Computed values

## WYBa2O6 (P42/m, No. 84)
r2SCAN+U results
high-frequency edge of the phonon DOS: 813 cm-1
centroid of the phonon DOS: 280 cm-1
Debye temp. (from avg. phonon frequency): 537 K
largest gap in the phonon spectrum: 99 cm-1
ZPVE: 52.1 meV/atom
heat capacity per unit mass at constant volume and 298 K: 0.323 J/(g K)

## Ag2GeTeO6 (R3, No. 146)
r2SCAN meta-GGA results
theoretical spin-orbit-corrected direct band-gap energy: 0.82 eV

## Sc4YLa3O12 (Pm, No. 6), calculated at 600 K
r2SCAN meta-GGA results
percentage ratio of third-order to harmonic forces under classical thermal sampling: 19
percent 4-phonon contribution to τ⁻¹ of heat-carrying phonons: 17
tunnelling contribution as a percentage of thermal conductivity: 33

## TaIrMgO6 (P42nm, No. 102), calculated at 300 K
r2SCAN meta-GGA results
median phonon MFP for thermal transport: 71 nm
median group velocity vg of the heat carriers: 3.1 km/s
median relaxation time of heat-carrying phonons: 23 ps